DFT results

thermal ALD cycle Co(CO)₃(NO) → purge → SiHCl₃ → purge → H₂ → purge for CoSi₂ on the Si-terminated (111) surface of CoSi₂, doses: 10 Pa for 2 s then 100 Pa for 10 s then 100 Pa for 10 s, with 5 s purges by a mean-field microkinetic model on rev-vdW-DF2 (worse than guessing on published processes) (remark: this model missed its lab check; the model has no sink for the precursor's carbon, so any that stays limits growth; some by-products' volatility is assumed; no growth of CoSi2, with solid SiO2 favoured; that may be false, as this functional puts deposition too far uphill) => net Co GPC at 300 °C 0.11 atoms/nm², net Si GPC at 300 °C 0.22 atoms/nm²
Re lattice-matched in-plane to an Hf(0001) substrate by r²SCAN+rVV10 (remark: this method missed its lab check on wetting; the slab's magnetism may be an artefact) => incremental formation energy per atom of layer 1 vs. unstrained bulk metal (negative values indicate wetting) 1.27 eV, energy per atom to add ML 2, referenced to strain-free bulk metal 0.71 eV, energy per atom to add ML 3, referenced to strain-free bulk metal 0.78 eV, formation energy of the first monolayer per unit area, from the bulk metal and the bare substrate 2.32 J/m², average energy per atom to desorb the whole first monolayer as free atoms 6.69 eV, energy of the substrate-capped first monolayer relative to the uncapped overlayer, per film atom -1.03 eV
a-In–Ga–Zn–O with cation ratio In:Ga:Zn = 3:1:2, Ga atom (bonded to 4 O; 3.48 Å from the defect) at an O vacancy holding two H (charge +2; as one H on metal and a hydroxyl; the missing O was bonded to 1 In, 1 Ga and 2 Zn; nearest metals Zn at 1.7 Å, Ga at 2.0 Å, Zn at 2.1 Å, In at 3.0 Å and Ga at 3.4 Å) by r2SCAN (remark: not checked against measurements; a learned potential made the glass; includes a lasting rearrangement of the glass; without the cell's charged background, about 0.2 eV higher per unit of positive charge; with the core hole its sign may differ) => initial-state ΔBE(Ga 1s) vs. the Ga mean in the defect-free film 0.09 eV, initial-state ΔBE(Ga 1s) vs. the same atom without the defect 0.02 eV
InGaZnO₄ (amorphous, low density, 4.75 g/cm³), Zn atom (with a share of the trapped electrons; neighbours O at 1.93, 2.00 and 2.00 Å; nearest metal In at 2.49 Å; 2.43 Å from the defect) at interstitial H (charge -1; as a hydroxyl; nearest metals Zn at 2.4 Å, In at 2.7 Å, In at 2.8 Å, Zn at 2.9 Å and In at 2.9 Å) by r2SCAN (remark: a learned potential made the glass; metals trap two of the electrons, and in HSE06 such forms are almost never as stable as charge +1; includes a lasting rearrangement of the glass) => sphere-projected s population difference for the same atom (defective minus defect-free) 0.06
amorphous In-Ga-Zn oxide (In:Ga:Zn = 5:1:3), O atom (bonded to 4 In; 3.21 Å from the defect) at an O vacancy (charge +2; the missing O was bonded to 2 In and 1 Zn; nearest metals Zn at 2.0 Å, In at 2.4 Å, In at 2.5 Å, In at 3.4 Å and In at 3.5 Å) by LAK on r²SCAN geometries (remark: such values missed their lab check; a learned potential made the glass) => electric quadrupole coupling constant C_Q of the O-17 nucleus -2.53 MHz
amorphous Ta2O5 with 4.7 OH per nm², reaction O-H* + MoO2Cl2 → O-MoO2Cl* + HCl at a full inhibitor layer of trimethoxy(propyl)silane (bound by Si(nPr)(OMe)3 + H* → SiC5H13O2* + CH4O; 1.6 per nm²), 1.27 nm² cell, gas at 10 Pa by transition-state theory on r²SCAN+rVV10 (remark: not checked against measurements; one patch of a glass that a learned potential made; the slab has a lower form; with estimated vibrations) => common logarithm of the net per-site reaction rate in s⁻¹ at 250 °C, competition from other reactions ignored 2.3, common logarithm of the net per-site reaction rate in s⁻¹ at 400 °C, competition from other reactions ignored 1.6, common logarithm of the net per-site reaction rate in s⁻¹ at 550 °C, competition from other reactions ignored 1.2
the reaction cyclo[CH2CH2CH2CHCH2CH2CHCH]* → cod* + H* on Cu(111), cod: 1,5-cyclooctadiene by r²SCAN+rVV10//rev-vdW-DF2 (remark: not checked against measurements) => reaction energy with each species adsorbed separately -0.11 eV
ZnO:Hf (P63mc, [Hf] = 2.6×10²¹ cm⁻³, 6.25% of Zn sites), neutral dopants in a periodic supercell, undoped r2SCAN lattice parameters, without SOC by LAK on r²SCAN geometries (remark: not checked against measurements) => Fermi level referenced to the CBM in the charged, jellium-compensated undoped cell with as many conduction electrons 2.400 eV